Zr2TeS [Pmc21] | PBEsol (remark: doubtful: the cell and its end members may not have kept one structure) | energy of mixing from ZrTe and ZrS in the Pnma structure 159.7 meV/atom
Zr4Te3S [Pm] | r2SCAN (remark: doubtful: the cell and its end members may not have kept one structure) | energy of mixing from ZrTe and ZrS in the Pnma structure 70.75 meV/atom